DFT results

compound; space group; case; functional; remark; CBM depth below vacuum [eV]
tetragonal Cd₅SSe₄(100) surface; I4̄m2, tetragonal; thickness t = 8.5 Å; PBEsol; -; 4.35
wolframite NiWO₄(010) surface; -; thickness t = 16.9 Å; r2SCAN+rVV10; not the ground state; 6.18
tetragonal Ba₄SnF₁₀(101) surface; I4/m, tetragonal; thickness t = 10.3 Å; r2SCAN; -; 0.45
tetragonal BeCN₂(100) surface; I4̄m2, tetragonal; thickness t = 5.9 Å; HISS; -; 1.18